With r2SCAN on r2SCAN+rVV10 geometries, we obtain for a C atom (in C3H7O2V; bonded to 3 H and C; one of 2 alike) of the adsorbed product of the step O-VO(OiPr)2* + H → O-VO(OiPr)* + iPrOH (earlier: VO(OiPr)3 binds at O-H and loses OiPr as iPrOH) on α-cristobalite SiO2(101) surface with 4.9 single silanol groups per nm² (coverage 0.61 per nm²) (remark: the product may have lower forms) a ground-state QTAIM charge of C of 0.00 e, a Q_Bader of C (final state, incl. core-hole charge) of -1.08 e and an adsorbate Bader electron gain in the core-hole state (overstates charge transfer) of 0.11.